Simulation summary

Compound, Symmetry, Case, Theory, Volume [Å3/atom]
In2Cu2S3Se, No. 5, under uniaxial strain of +1% in the [010] direction, PET-OMAD-S+D3(BJ) (machine-learned potential), 21
NiPd2Co, No. 65, -, PET-OMat-S (machine-learned potential), 13